DFT results

At the r²SCAN-L level, an indium atom occupying an iridium lattice site in Al$_{4}$Ni$_{2}$IrRu (space group R$\bar{3}$m, no. 166) (on 1 of 4 sublattice sites) (remark: doubtful: it includes the strain energy of another functional's geometry) shows an energy of substitution of 3.63 eV.

According to hybrid DFT (HSE06), Zn substituting for Ag (next to 9 Ag and 3 Au) in AuAg5 (space group P-62m) (1 in 30) (remark: doubtful) has an energy of substitution of -0.09 eV.

At the DFT (r2SCAN) level, a gallium atom occupying a manganese lattice site in Heusler Co$_{2}$MnGe (on 1 of 8 sublattice sites) shows an energy of substitution of 0.91 eV.

At the r²SCAN+SOC level, a niobium atom occupying a zirconium lattice site in ZrSc$_{2}$YSb$_{2}$ (space group I4mm, no. 107) (on 1 of 5 sublattice sites) shows an energy of substitution of 1.44 eV.

At the DFT (PBEsol) level, a manganese atom occupying a rhodium lattice site (site 1 of 2) in CoRh$_{5}$La$_{8}$ (space group I$\bar{4}$, no. 82) (on 1 of 10 sublattice sites) shows an energy of substitution of 2.86 eV.

At the hybrid DFT (HSE06) level, a sulfur atom occupying an oxygen lattice site (next to 2 Ca and 2 Sn) in SnCaO$_{3}$ (space group Pnma, no. 62) (on 1 of 24 sublattice sites) shows an energy of substitution of 3.71 eV.

According to PET-OMat-S (machine-learned potential), Ni substituting for Au (next to 11 Au, 1 Pt and 1 Sr) in SrPtAu11 (space group P-1) (1 in 22) has an energy of substitution of 0.59 eV.

At the r²SCAN+SOC level, a chlorine atom occupying a selenium lattice site (site 2 of 2) in IrLa$_{6}$P$_{2}$Se$_{3}$ (space group P$\bar{1}$, no. 2) (on 1 of 9 sublattice sites) (remark: doubtful: it includes the strain energy of another functional's geometry) shows an energy of substitution of 0.38 eV.

At the DFT (PBEsol) level, an yttrium atom occupying a lanthanum lattice site in Hf$_{2}$CuLaN$_{4}$ (space group Cmcm, no. 63) (on 1 of 6 sublattice sites) shows an energy of substitution of 0.00 eV.

At the SevenNet-0 (machine-learned potential) level, a gold atom occupying a ruthenium lattice site (next to 7 Al, 6 Ru and 1 Ta) in Al$_{5}$Ru$_{6}$Ta (space group C2/m, no. 12) (on 1 of 18 sublattice sites) shows an energy of substitution of 0.38 eV.

At the LAK level, a tungsten atom occupying a titanium lattice site (8-fold site) in Ti$_{5}$Si$_{3}$ (space group P6$_{3}$/mcm, no. 193) (on 1 of 20 sublattice sites) (remark: doubtful: it includes the strain energy of another functional's geometry) shows an energy of substitution of 0.55 eV.

According to hybrid DFT (HSE06), Pd substituting for Ag (site 3 of 3) in Ag2Cu (space group C2/m) (1 in 24) has an energy of substitution of -0.41 eV.

According to DFT (PBEsol), a silver atom occupying a palladium lattice site in ZnPd$_{2}$Pt$_{5}$ (space group Pbam, no. 55) (on 1 of 8 sublattice sites) has an energy of substitution of 0.38 eV.

According to DFT (PBEsol), an antimony atom occupying a silicon lattice site in ordered FeGe$_{0.5}$Si$_{0.5}$ (space group P4/mmm, no. 123) (on 1 of 8 sublattice sites) has an energy of substitution of 2.92 eV.

At the SevenNet-l3i5 (machine-learned potential) level, a zirconium atom occupying a niobium lattice site in half-Heusler CoNbGe (on 1 of 8 sublattice sites) shows an energy of substitution of -0.96 eV.

According to r²SCAN+SOC, a bismuth atom occupying a tellurium lattice site in a sheet of Ag$_{2}$TeI$_{6}$ (on 1 of 4 sublattice sites) has an energy of substitution of -0.88 eV.

At the hybrid DFT (HSE06) level, a lead atom occupying a tantalum lattice site in Mo$_{2}$WTa$_{2}$Si$_{3}$ (space group C2/c, no. 15) (on 1 of 8 sublattice sites) (remark: doubtful: the cell isn't fully relaxed) shows an energy of substitution of 5.12 eV.

According to DFT (PBEsol), a selenium atom occupying a tungsten lattice site in triclinic WCuO$_{4}$ (on 1 of 4 sublattice sites) (remark: not the ground state) has an energy of substitution of 6.85 eV.

At the MACE-MPA-0 (machine-learned potential) level, Co substituting for Ni in NiZnAs (space group F-43m) (1 in 8) shows an energy of substitution of 0.37 eV.

According to SCAN+rVV10, Sn substituting for Ge in orthorhombic ZnGeN2 (space group Pna21) (1 in 8) (remark: doubtful: it includes the strain energy of another functional's geometry) has an energy of substitution of 1.34 eV.

At the DFT (PBEsol) level, Sc substituting for Ti in Ti4Co7Ge6 (space group Im-3m) (1 in 8) shows an energy of substitution of -0.56 eV.

At the PBEsol+D3(BJ) level, a germanium atom occupying a gallium lattice site (site 6 of 7) in AlGa$_{7}$P$_{2}$As$_{6}$ (space group R3m, no. 160) (on 1 of 21 sublattice sites) (remark: doubtful: it includes the strain energy of another functional's geometry) shows an energy of substitution of 1.39 eV.

According to hybrid DFT (HSE06), a tantalum atom occupying a tungsten lattice site in ordered W$_{0.5}$Mo$_{0.5}$Pd$_{2}$ (space group P4/mmm, no. 123) (on 1 of 9 sublattice sites) (remark: doubtful: it includes the strain energy of another functional's geometry) has an energy of substitution of -1.25 eV.

According to GAM, an oxygen atom occupying a nitrogen lattice site (next to 1 Y and 5 Zr) in Zr$_{2}$YN$_{3}$ (space group I4/mmm, no. 139) (on 1 of 15 sublattice sites) (remark: doubtful) has an energy of substitution of -2.11 eV.